Within r²SCAN on r²SCAN+rVV10 geometries, a surface O atom (bonded to H and 2 Zn; 1.9 Å below the adsorbate-free surface's top heavy atom) beside reacted hexafluoroacetylacetone (enol) (split into C5HF6O2 (on Zn) and H (on O)) on fluorinated wurtzite ZnO(10-10) (F coverage 11.9 nm⁻²) (coverage 0.75 per nm²) (remark: the surface is metastable, as it has a lower form; other products may be lower) is found to have a Bader atomic charge q(O) in the electronic ground state of -1.27 e and a Bader charge on O in the core-hole state, including the charge of the hole of -0.85 e.
Within r²SCAN, the (Liᵢ + Ca(Ga)) complex in monoclinic Ga₂O₃ (charge 0, on the Ga site with 6 O at 1.94 to 2.07 Å) is found to have a Bader charge of one O atom 4.4 Å from the defect center of -1.32 e.
A surface O atom (bonded to 3 Al; accepting an H bond from O; 2.9 Å below the adsorbate-free surface's top heavy atom) beside intact adsorbed W(CO)6 on am-Al₂O₃ with a surface OH concentration of 7.2 per nm² (coverage 0.90 per nm²) was studied in r²SCAN on r²SCAN+rVV10 geometries (remark: one small patch, and a learned potential made the glass; the surface is metastable, as it has a lower form; a bond of the surface opens), where its Bader atomic charge q(O) in the electronic ground state equals -1.62 e and its Bader charge on O in the core-hole state, including the charge of the hole equals -0.93 e.
An O atom (in C2H6GaO; bonded to H and Ga; accepting an H bond from O, donating an H bond to O) of the adsorbed product of the step O-GaEt2* + H2O → O-GaEt(OH)* + C2H6 (earlier: GaEt3 binds at O-H and loses Et as C2H6) on hydroxylated rutile SnO₂(110) slab, 4.7 terminal OH and 4.7 μ-OH per nm² (coverage 0.78 per nm²) was studied in r²SCAN on r²SCAN+rVV10 geometries (remark: the product may have lower forms), where its Bader atomic charge q(O) in the electronic ground state equals -1.31 e, its Bader charge on O in the core-hole state, including the charge of the hole equals -0.79 e and its Bader electrons gained by the adsorbate upon core-hole creation (overestimates the charge transfer) equals 0.26.